We ran strained cells' levels (r²SCAN, without spin-orbit coupling) on Cu2SiTe3 [Pnnm] (temperature: 900, bands: hse06, carriers: holes, doping: 19) and found that its holes' deformation potential is 2.9 eV.

We ran DFT-r2SCAN on ErScZr2Ru4 [P4/mmm] and found that its volume is 17.3 Å³/atom.

When the (010) surface of Y15Bi4Mg5AsSe15 [Pmm2] is calculated with r²SCAN+rVV10, the surface energy is 0.63 J/m2.

When a (001) slab of Ti2SnO5 [Cmcm] is calculated with DFT-r2SCAN, the surface energy is 0.22 J/m2.

When wurtzite-derived Mg2SbN3 [Cmc21] is calculated with DFT-r2SCAN, the calculated least direct gap is 1.98 eV.

We ran DFT-r2SCAN on Ni5Al6O14 [P-1] and found that its shear modulus is 110 GPa and its Young's modulus is 280 GPa.

When 3R-CuAlO2 is calculated with DD-RSH-CAM with spin-orbit coupling, the calculated band gap is 4.33 eV.

When PaS [Fm-3m] is calculated with DFT-r2SCAN, the largest atomic moment is 0.55 μB, the magnetisation is 0.22 T, the size of the spin polarisation at Fermi level is 66 % and the lead of parallel spins over the best other order is 15 meV per magnetic atom.

We ran a model fitted to full electron-phonon transport (PBEsol, on bands fitted to HSE06's, with spin-orbit coupling) on NaSbTe2 [R-3m] (carriers: electrons) and found that its best power factor with electrons, as a mean over directions, by a model fitted to full matrix elements is 7.6 μW/(cm K²).

We ran DFT-r2SCAN on LiBa2ReN4 [P21/m] and found that its net moment is 0.00 μB/atom.

When RaMnO3 [P63/mmc] is calculated with DFT-r2SCAN, the net moment is 0.00 μB/atom.

We ran r²SCAN+rVV10 on MgGa2Te2 [I41/amd] and found that its net moment is 0.00 μB/atom.